First-principles data

Crystal, Space group, Functional, Remark, Magnetic moment [μB per atom]
Zr₃Co₂Ni₂Sn₃, "I-4m2, No. 119", GGA-PBEsol, the magnetic order is undecided, 0.00
Ti₃S₄F, "P2₁/c, No. 14", r2SCAN+rVV10, -, 0.00
NbCoAs2, Pnma, r2SCAN+rVV10, -, 0.04
ZrTiGe₂N₅, "P2/c, No. 13", r²SCAN, -, 0.00
Ni₄SnAs₃, "Cmcm, No. 63", r²SCAN, -, 0.00
Rb₃LiMn₂ScF₁₁, "C2/m, No. 12", r2SCAN+U, -, 0.00
Cr₂Sn₂S₅, "Cmcm, No. 63", r2SCAN+rVV10, -, 0.67
Mn₃Fe₉O₁₆, "Pm, No. 6", r2SCAN+U, -, 0.68
InHf₃N₅, "C2/m, No. 12", r²SCAN, -, 0.00
Cu₂Ta₄O₁₁, "C2/c, No. 15", r²SCAN, -, 0.00
Sn3GeTe4, R-3m, r2SCAN+rVV10, -, 0.00
Fe2MoO6, P63/mmc, r2SCAN+U, -, 0.00